Simulation summary

compound  system  functional  remark  segregation energy E_seg relative to the centre of the film (negative if favourable) [eV per La]
free-standing HfO2 slab (parent phase: polar orthorhombic Pca21, orientation: (001), cation layers: 6)  polar axis c, 1×2 cell, with 2 × (OH⁻ added on the positive face and H⁺ added on the negative face), doped with 1 La for Hf and 1 F for O per 52 Å² cell, dopants in the outermost cation layer at the polarization's negative face  r2SCAN on r2SCAN+rVV10 geometries  the same calculation in r2SCAN+rVV10 missed its lab check  -2.003